DFT (PBE) gives CaFeSi2O6 hedenbergite (alternating spin-up and spin-down (001) planes) a largest local magnetic moment (spin contribution) of 3.769 μ_B. PBE+U predicts that B3 Mn1 O7 Sr1 (Cmme) has a largest local magnetic moment (spin contribution) of 3.880 μ_B. DFT (PBE) gives Cd9 In1 Mn4 (Cmcm) a largest local magnetic moment (spin contribution) of 3.550 μ_B. LDA (VWN) predicts that F4 Mg1 Mn1 (Cmmm) has a largest local magnetic moment (spin contribution) of 4.408 μ_B. DFT-LDA predicts that Fe1 Ge1 O6 Si1 (P2) has a largest local magnetic moment (spin contribution) of 2.951 μ_B. HSE06+D3(BJ)-ATM predicts that Lu2ScTiO6 (I4/m) has a largest local magnetic moment (spin contribution) of 0.540 μ_B. DFT (PBEsol) predicts that AgCrO2 (C2/m) (+1.5% biaxial strain in the (010) plane) has a largest local magnetic moment (spin contribution) of 2.646 μ_B, a strain-induced change in total energy of 5.069 meV/atom and a mean in-plane normal stress in the tension-positive convention of 4.912 GPa. optB86b-vdW predicts that NaFeO2 (sodium ferrite) (P41212) (starting from the P212121 structure) (remark: not the ground state) has a largest local magnetic moment (spin contribution) of 3.927 μ_B and an energy per atom referenced to the P41212 structure of 0.00 meV/atom. Measurements on NaFeO2 (β, Pna21) find an ordered moment of 4.2 μB (for Fe, 290 K).